Computed values

## Bi2Sb2Se5Te (P2_1/m)
r2SCAN+rVV10 results
modulus of rigidity (G): 15 GPa
Young's modulus: 37 GPa

## FeIrO3 (P6_3/mmc)
r2SCAN meta-GGA results
modulus of rigidity (G): 74 GPa
Young's modulus: 200 GPa